Simulation summary

| Formula | Theory | Remark | Segregation energy from the same defect in bulk TaN (negative if bound) [eV] |
|---|---|---|---|
| diffusion of the pair of substitutional Al and a vacancy on Ta sites along the (11-21) twin boundary in WC-type TaN | RPBE | not checked against measurements; not relaxed in its magnetic state | -1.96 |